Simulation summary

DFT (r2SCAN) gives an O atom (bonded to 2 In and 1 Ga; 3.37 Å from the defect) at interstitial H (charge +1; as a hydroxyl; nearest metals Ga at 2.4 Å, Ga at 2.6 Å, In at 2.7 Å, In at 2.8 Å and Ga at 2.9 Å) in melt-quenched amorphous InGaZnO4 (quench rate 270 K/ps) (remark: such values missed their lab check; a learned potential made the glass) a quadrupole coupling C_Q of ¹⁷O of 3.02 MHz and a field-gradient asymmetry η of 0.66.
r²SCAN+rVV10 gives SiCl4 adsorbed on bare GaP(110) (coverage 0.80 per nm², reacted: split into SiCl3 (on P) and Cl (on Ga), 1 Si-Cl bond opened) (remark: this method missed its lab check; other products may be lower) a reactive adsorption energy from the gas (negative if exothermic) of -1.45 eV.
DFT (r2SCAN) gives Cr replacing Zr in monoclinic ZrO2 (P2_1/c, no. 14) (spin magnetic moments of 0 and 1 μB in charge states +2 and +1, respectively) (remark: the same atoms are lower as another defect; the spin is unsure; a lower electronic state was found; such energies were too low in their lab check) a vertical emission energy if radiative (electron capture at charge +2) of 2.84 eV.
r²SCAN+SOC predicts that NbPtSi (Pnma, no. 62) (r²SCAN meta-GGA geometry, axes labelled c, a, b from longest to shortest) has a ballistic conductance per area (across the (111) plane) of 0.331 ×10¹⁵ S/m².
RPBE ΔSCF on r²SCAN+rVV10 geometries gives a Cl atom (bonded to Ti of the surface) of reacted SiH2Cl2 (split into ClH2Si (on Ti) and Cl (on Ti)) on clean TiN(100) (at a coverage of 0.86/nm²) (remark: its lab check passed, but had no case like this; other products may be lower) a core-level Cl 2p3/2 binding energy (from the Fermi level, calibrated to one measured line) of 197.98 eV.
rev-vdW-DF2 gives an ordered monolayer of the alkene C14H25F3 (Si-H* + R-CH=CH2 → Si-CH2CH2R*, R = 12,12,12-trifluorododecyl) on H/Si(111) (1 ML, on-top sites) (surface density 3.91 molecules per nm², 2 in each cell) (remark: this kind of calculation missed its lab check) a monolayer thickness (from the uncoated surface's top atom to the molecules', not counting H) of 14.6 Å.
ωB97M-V//ωB97X-D3(BJ) predicts that electron-impact cracking of GeH2Br gas to GeHBr⁺ + H + 2e⁻ (remark: not checked against measurements) has a thermochemical threshold energy at 0 K of 11.05 eV.
DFT (PBEsol) gives GaN (P6_3mc, no. 186) (wurtzite phase, (10-10) biaxial tension, equal in-plane strains, zero stress normal to the plane) (remark: not checked against measurements; in r2SCAN an instability sets in before the peak) an ideal biaxial strength (first peak of the true stress) of 32.1 GPa and an engineering biaxial strain at the peak stress of 16 %.
DFT (r2SCAN) gives Re2C (P6_3/mmc, no. 194) (remark: not checked against measurements) a ballistic conductance per area (across the (0001) plane) of 0.904 ×10¹⁵ S/m², a ballistic conductance per area (across the (10-10) plane) of 0.504 ×10¹⁵ S/m², a ballistic conductance per area (across the (11-20) plane) of 0.501 ×10¹⁵ S/m², a ballistic conductance per area (across the (10-11) plane) of 0.564 ×10¹⁵ S/m² and a ballistic conductance per area (mean over all planes) of 0.683 ×10¹⁵ S/m².
DFT (r2SCAN) predicts that a Ga atom (bonded to 5 O; 3.79 Å from the defect) at an O vacancy holding two H (charge 0; as two H on metals; the missing O was bonded to 4 Ga; nearest metals Ga at 1.6 Å, Ga at 2.1 Å, Ga at 2.3 Å, Ga at 2.3 Å and Ga at 3.2 Å) in indium gallium oxide (amorphous, 1 In per 2 Ga) (remark: such values missed their lab check; a learned potential made the glass) has a quadrupole coupling C_Q of ⁷¹Ga of -14.5 MHz and a field-gradient asymmetry η of 0.81.
rev-vdW-DF2 gives single Sb atom on freestanding pristine monolayer 1H-TaS2 (where the adatom comes to rest) a Bader charge of Sb of 0.95 e, a Hirshfeld moment of Sb of 0.00 μB, a net spin moment of 0 μB, a shortest Sb-S distance of 2.53 Å and a shortest Sb-Ta distance of 3.00 Å.
DFT (r2SCAN) predicts that a freestanding [10-10]-oriented nanowire, 0.81 nm in diameter, of MoP (P-6m2, no. 187) (20-atom Mo10P10 repeat unit, axial transport at 300 K, atomic-sphere projection) (remark: partly reconstructed from the ideal cut; gapped, so only thermal carriers conduct and the value is very unsure; another spin state competes) has a share of the ballistic conductance (on the undercoordinated atoms) of 91.0 %.
HSE06 on r²SCAN geometries gives the P63mc phase of ZnO incorporating 2.6×10²¹ Nb atoms per cm³ in place of 6.25% of its Zn atoms (neutral dopants arranged periodically, fixed undoped r2SCAN cell, without spin-orbit interaction) (remark: this method missed its lab check; the Fermi level is uncertain) a Fermi level above the valence band edge of 4.047 eV and a rise of the absorption edge of 1.746 eV.
ωB97M-V gives the gas-phase reaction cyclo[C(CH3)(SiH3)CHCHCHCH] → cyclo[CH(CH3)CHCHCHCH] + SiH2 a magnitude of the transition state's imaginary frequency of 1139 cm-1, a Si-H distance in the transition state (breaking bond) of 1.512 Å, a Si-C distance in the transition state (breaking bond) of 2.382 Å and a C-H distance in the transition state (forming bond) of 1.532 Å.
r²SCAN+rVV10 gives In-substituted wurtzite GaN (33.3% cation-site substitution) ((0001) film, εxx = εyy = -1%, single SQS cell (Ga32In16N48)) (remark: not checked against measurements) a lattice constant a of 3.262 Å and a lattice constant c of 5.382 Å.
LAK + Boltzmann transport with a constant mean free path predicts that NiPdP (P-62m, no. 189) (DFT-r2SCAN optimised crystal structure) (remark: the same calculation in r2SCAN missed its lab check) has an apparent carrier density from the size of the mean Hall coefficient at 295 K of 10.8 ×10²² cm⁻³ and a Hall mobility at 295 K per nm of mean free path of 0.445 cm²/(V s).